First-principles data

SnPtBaSi$_2$ (space group I4mm) was studied in DFT-r2SCAN, where its ħω_p (intraband, unscreened) equals 4.78 eV, its minimum Drude plasma frequency over polarization directions equals 3.71 eV, its lowest bulk plasmon energy equals 13.07 eV, its solar absorptance of an opaque sample equals 44 %, its visible light transmittance of a 10 nm film equals 26 % and its spectral width of the indefinite-permittivity range equals 0.00 eV.
Within DFT-r2SCAN, FeNiPt2 (space group P4/mmm) is found to have a ħω_p (intraband, unscreened) of 6.64 eV, a minimum Drude plasma frequency over polarization directions of 5.56 eV, a lowest bulk plasmon energy of 22.54 eV, a negative of the ratio of the real to the imaginary part of the permittivity at 633 nm of 0.17, a solar absorptance of an opaque sample of 32 % and a visible light transmittance of a 10 nm film of 15 %.
Within DFT-r2SCAN, W2Ru5GaB2 (space group P4/mbm) is found to have a ħω_p (intraband, unscreened) of 3.33 eV, a minimum Drude plasma frequency over polarization directions of 1.30 eV, a solar absorptance of an opaque sample of 44 %, a visible light transmittance of a 10 nm film of 16 %, a spectral width of the indefinite-permittivity range of 0.00 eV and an average interband ε₂ between 800 and 2500 nm of 26.
GaAu$_2$Mg$_3$ (space group P4/mmm) was studied in DFT-r2SCAN, where its ħω_p (intraband, unscreened) equals 8.31 eV, its minimum Drude plasma frequency over polarization directions equals 8.00 eV, its lowest bulk plasmon energy equals 10.26 eV, its negative of the ratio of the real to the imaginary part of the permittivity at 633 nm equals 3.2, its solar absorptance of an opaque sample equals 12 % and its visible light transmittance of a 10 nm film equals 26 %.